Simulation summary

tetragonal scheelite BiVO4 (I41/a) was studied in DD-r2SCANH with spin-orbit coupling, where its theoretical band gap equals 3.34 eV.
Within HSE, CaCl2PtTe2 (P-3m1, no. 164) is found to have a theoretical band gap of 1.26 eV.
Bi2CuLi5 (P-4m2, no. 115) was studied in HSE (remark: without spin-orbit coupling), where its theoretical band gap equals 0.60 eV.
Within DD-r2SCANH with spin-orbit coupling, O3W (P2_12_12_1, no. 19) is found to have a theoretical band gap of 3.45 eV. In the lab, O3W (phase not stated) shows a band gap of 2.8 eV (indirect, approximate).
Ca2Ge3O8 (R-3m, no. 166) was studied in HSE, where its theoretical band gap equals 4.56 eV.
NdO6TaTi (C2, no. 5) was studied in an optimally tuned hybrid (remark: 4f levels left out), where its theoretical band gap equals 5.67 eV.
Ba2Pb (Fm-3m, no. 225) was studied in HSE, where its theoretical band gap equals 0.36 eV.
C9MoNb8 (P-31m, no. 162) was studied in r²SCAN, where its theoretical band gap equals 0.00 eV.
Within r²SCAN, B2Rh3Sr (P6/mmm, no. 191) is found to have a theoretical band gap of 0.00 eV.
Within r2SCAN+rVV10, Al2As2SeZn (Cmc2_1, no. 36) is found to have a theoretical band gap of 2.38 eV.
Within HSE, GeAs2Te2Se2 (R-3m) is found to have a theoretical band gap of 0.75 eV.
PbSe (I4_1/amd, no. 141) was studied in HSE, where its theoretical band gap equals 1.34 eV. As measured, PbSe (phase not stated) has a band gap of 0.26 eV (direct, at L point).
Within GGA-PBEsol, Al3Ga3Zn (R3, no. 146) is found to have a theoretical band gap of 0.00 eV.
brookite TiO2 (Pbca) was studied in HSE, where its theoretical band gap equals 3.87 eV. Experiment gives it a band gap of 3.2 eV (brookite).
Within r²SCAN, Cl2CsF (Pnma, no. 62) is found to have a theoretical band gap of 3.33 eV.
C3La4 (I-43d, no. 220) was studied in HSE, where its theoretical band gap equals 0.72 eV.
Within HSE, O6PoTi2 (Pbcn, no. 60) is found to have a theoretical band gap of 3.89 eV.
Li6YBi2Sb (R3m) was studied in HSE06+D3 (remark: without spin-orbit coupling), where its theoretical band gap equals 0.18 eV.
Within r²SCAN, GaNa3O4V (P3m1, no. 156) is found to have a theoretical band gap of 0.00 eV.
Within HSE, LiSeSi (P-3m1, no. 164) is found to have a theoretical band gap of 1.18 eV.
Within GGA-PBEsol, Al3Ga3Os5Ru4Si9 (P-1, no. 2) is found to have a theoretical band gap of 0.35 eV.
Within HSE, ordered GaSe0.75S0.25 (P6_3/mmc, no. 194) is found to have a theoretical band gap of 1.99 eV.
Within HSE, BF6P (P2_13, no. 198) is found to have a theoretical band gap of 7.70 eV.
MoO2 (Fm-3m, no. 225) was studied in r2SCAN+U, where its theoretical band gap equals 2.91 eV.